Calculated properties

formula & symmetry & case & functional & result \\
\hline
Ca2Ge7O16 & P-4b2 & interstitial Sn & r2SCAN, against HSE06's band edges & donor ionization energy 0.95 eV; distance of the deepest charge transition level from the closer band edge 2.00 eV \\
ZnCu$_2$SiSe$_2$S$_2$ & C2 & tantalum on the copper site (TaCu) & r2SCAN, against HSE06's band edges & donor ionization energy 0.56 eV; acceptor energy level E$_A$ measured from the top of the valence band 1.69 eV; distance of the deepest charge transition level from the closer band edge 0.93 eV; defect-related photoluminescence (PL) peak energy 0.76 eV; classical capture barrier 0.41 eV \\